Computed values

| formula | case | functional | remark | isotropic Ge-73 hyperfine coupling of the atom with the most spin (charge state 0) [MHz] |
|---|---|---|---|---|
| O-vacancy center plus extra F in the near-interface region of the GeO₂/Ge(001) structure | 0.4 Å into the amorphous GeO2 from interface 1 | HSE06 | one site in one model; this method missed its lab check | -297.2 |